Co2Fe2N [P4/mmm, tetragonal] was studied in DFT (PBE), where its net magnetic moment μ equals 1.6 Bohr magnetons per atom.
Fe3NiB4 [Imm2] (+2.4% biaxial strain in the (010) plane, other dimensions held) was studied in DFT (PBEsol), where its net magnetic moment μ equals 0.4 Bohr magnetons per atom.
Pd3Co5Si2Ge2 [Pmm2, orthorhombic] (pressurized to 4.5 GPa) was studied in RPBE, where its net magnetic moment μ equals 0.1 Bohr magnetons per atom.
Within DFT-LDA, ordered CrSe0.5Te0.5 [P4mm, tetragonal] (with the lattice vectors of Mn2SeTe) is found to have a net magnetic moment μ of 0.2 Bohr magnetons per atom.